Computed values

bare Mo(110) surface, Al atom (in CH3Al; bonded to C, and to 4 Mo of the surface) of reacted AlMeCl2 (split into CH3Al (on Mo) and 2 × Cl (on Mo)), coverage 0.89 per nm²
functional: RPBE ΔSCF on r2SCAN+rVV10 geometries
remark: not checked against measurements; other products may be lower
core-level Al 2p3/2 binding-energy shift (relative to Al bonded to C and 2 Cl in gaseous AlMeCl2, after adding the adsorbate-free surface's work function): -4.88 eV

Si0.5Ge0.5(100)-(2×1), with one Cl on each dimer atom, Al atom (in CH3AlCl; bonded to C and Cl, and to 2 Cl of the surface) of reacted AlMe2Cl (split into CH3AlCl2 (with Cl from the slab, on Cl) and CH3 (on Si)), coverage 0.82 per nm²
functional: HSE06 ΔSCF on r2SCAN+rVV10 geometries
remark: not checked against measurements; one random arrangement of the alloy; other products may be lower
Al 2p3/2 core-level shift with respect to Al bound to 2 C and Cl in gaseous dimethylaluminum chloride: -0.71 eV

amorphous Al2O3 with 7.2 OH per nm², surface Al atom (bonded to 5 O, and to O of the adsorbate; 3.4 Å below the adsorbate-free surface's top heavy atom) beside reacted OH (turned into H2O (with H from the slab, on Al)), coverage 0.90 per nm²
functional: PBEsol ΔSCF on r2SCAN+rVV10 geometries
remark: its lab check passed, but had no case like this; one small patch, and a learned potential made the glass; the surface is metastable, as it has a lower form; other products may be lower
Al 2p3/2 binding energy shift relative to the substrate peak: 0.00 eV

distorted cubic TaN(100) without adsorbates, Al atom (bonded to 2 C and Cl, and to N of the surface) of intact adsorbed AlMe2Cl, coverage 0.65 per nm²
functional: PBEsol ΔSCF on r2SCAN+rVV10 geometries
remark: not checked against measurements; the thin slab distorts; the surface is metastable, as it has a lower form; the slab is probably too thin, so it may be 0.4 eV off
vacuum-referenced Al 2p3/2 BE shift (adsorbate-free substrate's work function added) from the vapor-phase Me2AlCl value for Al with bonds to 2 C and Cl: -2.89 eV

(0001)-oriented AlN with three-quarters of a monolayer of fluorine atoms, referenced to the topmost aluminum layer, surface Al atom (bonded to 3 N, and to N of the adsorbate; 1.9 Å below the adsorbate-free surface's top heavy atom) beside intact adsorbed aniline, coverage 1.00 per nm²
functional: HSE06 ΔSCF on r2SCAN+rVV10 geometries
remark: its lab check passed, but had no case like this; the slab has an unscreened polarization field; the slab's own field lowers the top's lines by roughly 0.55 eV against the substrate's; a bond of the surface opens
Al 2p3/2 binding energy shift relative to the substrate peak: 0.06 eV

bare Cu2O(111), Al atom (in CH3Al; bonded to C, and to 3 O of the surface) of reacted AlMe3 (split into CH3Al (on O), CH3 (on O) and CH3CuO (with CuO from the slab, with no bond to the surface)), coverage 0.81 per nm²
functional: PBEsol ΔSCF on r2SCAN+rVV10 geometries
remark: not checked against measurements; another termination may be more stable; the surface is metastable, as it has a lower form; includes a rearrangement of the slab; other products may be lower
Al 2p3/2 XPS binding energy relative to that of Al with 3 C neighbours in trimethylaluminium vapour: -0.96 eV

hydroxylated hexagonal La2O3(0001), with 10.0 OH per nm², Al atom (in AlCl2; bonded to 2 Cl, and to 2 O of the surface) of the adsorbed product of the step O-H* + AlCl3 → O-AlCl2* + HCl, coverage 0.83 per nm²
functional: HSE06 ΔSCF on r2SCAN+rVV10 geometries
remark: not checked against measurements; one of several forms of this termination; the surface is metastable, as it has a lower form; the product may have lower forms; a little less sure, as it converged slowly
Al 2p3/2 BE shift from Al with 3 bonded Cl neighbors in AlCl3 vapor: -4.83 eV

Si(100)-(2×1), with one NH2 and one H on each dimer, and every NH2 on the same side of the row, Al atom (bonded to 3 C, and to N of the surface) of intact adsorbed AlMe3, coverage 0.85 per nm²
functional: HSE06 ΔSCF on r2SCAN+rVV10 geometries
remark: not checked against measurements
Al 2p3/2 XPS binding energy relative to that of Al with 3 C neighbours in trimethylaluminium vapour: -3.14 eV

bare Ru(0001) surface, Al atom (bonded to 3 Ru of the surface) of the adsorbed product of the step AlMe2* → AlMe* + Me* (earlier: AlMe3 monomer dissociates at its bond to Me), coverage 0.99 per nm²
functional: r2SCAN ΔSCF on r2SCAN+rVV10 geometries
remark: not checked against measurements; one Me had left the Al atom beforehand, which the equation doesn't show; the product may have lower forms
core-level Al 2p3/2 binding-energy shift (relative to Al bonded to 3 C in gaseous AlMe3, after adding the adsorbate-free surface's work function): -2.36 eV
initial-state part of the Al 2p3/2 shift (relative to Al bonded to 3 C in gaseous AlMe3, after adding the adsorbate-free surface's work function): 1.74 eV
final-state (screening) part of the Al 2p3/2 shift (relative to Al bonded to 3 C in gaseous AlMe3, after adding the adsorbate-free surface's work function): -4.10 eV